Computed values

## H2(a) → 2 H(a) over Mo(321) predosed with C to 7.2 atoms/nm², cell cross-section 1.11 nm^2
r2SCAN+rVV10//rev-vdW-DF2 results
remark: the same calculation in rev-vdW-DF2 missed its lab check on clean surfaces' barriers; the surface itself rearranges
forward barrier Ea,fwd, referenced to the adsorbed reactant: 0.05 eV
reverse activation barrier from the separately adsorbed products: 0.96 eV
Ea,app (from the gas-phase reactant): -0.55 eV

## the reaction SiH(CH3)3* → Si(CH3)3* + H* on Ru(0001) precovered with 11.8 Si per nm², 1.02 nm² cell
RPBE//rev-vdW-DF2 results
remark: the surface itself rearranges; the layer rearranges into a lower form than its reference; counts from the reactant's rearranged layer; the reactant is unbound in this method, so this means little
forward barrier Ea,fwd, referenced to the adsorbed reactant: 0.36 eV

## CH3OH* dissociation to CH2OH* + H* on CO/Rh(111) with 9.9 CO species/nm², cell cross-section 1.01 nm^2
rev-vdW-DF2 results
remark: this method missed its lab check on clean surfaces' barriers; the barrier may be too high, as the path starts above the reactants' lowest state
forward barrier Ea,fwd, referenced to the adsorbed reactant: 0.93 eV
reverse activation barrier from the separately adsorbed products: 0.33 eV
ΔΔE_TS (covered − clean, each vs. gas phase): 0.18 eV